Simulation summary

formula, system, method, remark, result
a-HfO2 functionalized with OH at 6.7 groups/nm², "C atom (bonded to H and 2 C; one of 4 alike) of intact adsorbed benzotriazole, adsorbed at an areal density of 0.84/nm²", r²SCAN on r²SCAN+rVV10 geometries, "one small patch, and a learned potential made the glass", "Q_Bader of C (ground state) -0.08 e; Bader charge on C in the core-hole state, including the charge of the hole -1.23 e; Bader electrons gained by the adsorbate upon core-hole creation (overestimates the charge transfer) 0.13; difference between the highest and lowest initial-state C 1s shifts of like atoms 0.32 eV"
Ir(111) surface with a 1/4 ML (2×2) oxygen overlayer in fcc hollow sites, "C atom (bonded to 3 H and Si; C-Si 1.91 Å) of intact adsorbed SiMe3(NHSiMe3), adsorbed at an areal density of 0.98/nm²", r²SCAN on r²SCAN+rVV10 geometries, -, "Q_Bader of C (ground state) -0.72 e; Bader charge on C in the core-hole state, including the charge of the hole -1.43 e; Bader electrons gained by the adsorbate upon core-hole creation (overestimates the charge transfer) 0.40"
α-cristobalite SiO2 (101) with silanol number αOH = 4.9 nm⁻² (single silanols), "C atom (in a molecule with no bond to the surface; bonded to 2 H, O and C) of intact adsorbed SiMe3(OEt), adsorbed at an areal density of 0.61/nm²", r²SCAN on r²SCAN+rVV10 geometries, -, "Q_Bader of C (ground state) 0.52 e; Bader charge on C in the core-hole state, including the charge of the hole -0.59 e; Bader electrons gained by the adsorbate upon core-hole creation (overestimates the charge transfer) 0.05"
Ru(0001) slab with an ordered (2×2) overlayer of O adatoms in threefold hcp positions (¼ monolayer), "C atom (bonded to H, 2 C and Hf; one of 10 alike) of intact adsorbed HfCp2Me2, adsorbed at an areal density of 0.99/nm²", r²SCAN on r²SCAN+rVV10 geometries, "at best metastable, as a reacted form is lower; the hole is probably overscreened in this small cell", "Bader charge on C in the core-hole state, including the charge of the hole -1.30 e; Bader electrons gained by the adsorbate upon core-hole creation (overestimates the charge transfer) 0.64"